ordered Cd₀.₄Zn₀.₆S in R3m, -2% biaxial strain parallel to (11-20)
functional: mBJ
mean electron mass: 0.27 electron masses

TcTlO₄ in I4₁/a
functional: MS2
mean electron mass: 1.18 electron masses

RbVCrO6 in Imma
functional: LDA
mean electron mass: 0.50 electron masses

Ga4Se3S in P-6m2
functional: GLLB-SC
mean electron mass: 0.21 electron masses

ordered Cd₀.₂₅Zn₀.₇₅S₀.₇₅Se₀.₂₅ in Pm
functional: GLLB-SC
mean electron mass: 0.17 electron masses

ZnNa₄PAs in R3m
functional: r2SCAN
mean electron mass: 0.21 electron masses

CdSnO3 in C2/m, +2% biaxial strain in the (010) plane, other dimensions held
functional: LDA
remark: doubtful: the gap is so narrow that the bands may be inverted
mean electron mass: 0.10 electron masses

ordered Ge₀.₂₅Si₀.₇₅O₂ in C2, cell parameters taken from SnSi₃O₈
functional: PBE+rVV10L+U
mean electron mass: 0.61 electron masses